Task: estimate the HSE06 on r2SCAN geometries result for Si (Fd-3m) with B on 1.56% of the Si sites (7.7×10²⁰ cm⁻³) (periodic array of neutral dopants, at the undoped r2SCAN lattice, no spin-orbit coupling) (remark: this method missed its lab check).
Answer: theoretical doping-induced band gap change between the host-like band edges -0.039 eV

Task: estimate the ωB97M-V//ωB97X-D3(BJ) result for the gas-phase dissociative ionization e⁻ + Ge(allyl)Cl3 → GeCl3 + allyl⁺ + 2 e⁻ (remark: not checked against measurements).
Answer: thermochemical threshold at 0 K 10.67 eV

Q: What does r2SCAN+rVV10 give for a 4-atom In cluster on bare monoclinic HfO2(-111) (unreacted with the surface) (remark: this method missed its lab check)?
A: The energy of the heaped or upright form less the flat-lying form is 0.31 eV.

Task: estimate the ωB97X-D3(BJ) result for gaseous Rh(SiH3)(CO)4⁻ (doublet, anion of: tetracarbonyl(silyl)rhodium).
Answer: d(Rh–Si) 2.371 angstrom, distance from the Rh centre to the nearest ligand C atom 1.915 angstrom, center-to-ligand d_max(Rh–C) 2.229 angstrom, smallest angle subtended at rhodium by two bonded carbon atoms 90 degrees, maximum C-Rh-C angle 120 degrees and minimum bond angle θ(C–Rh–Si) 87 degrees